First-principles data

We ran rev-vdW-DF2 on Ir6 cluster on defective freestanding 1L-MoS2, with 1 of every 16 top-face S atoms missing (lowest-energy structure found, unreacted with the surface) (remark: the same calculation in r2SCAN+rVV10 missed its lab check) and found that its E_f/atom, referenced to the bulk metal is 2.20 eV and its average binding energy per atom of the supported cluster, free-atom reference (positive = bound) is 5.51 eV.